- orthorhombic TaNi<sub>3</sub>, (001) in-plane biaxial strain of -1.5%: r2SCAN meta-GGA longest Ta–X distance (X = first-shell neighbor) 2.633 Å, lattice strain Δd/d<sub>0</sub> of the (001) planes 1.409 %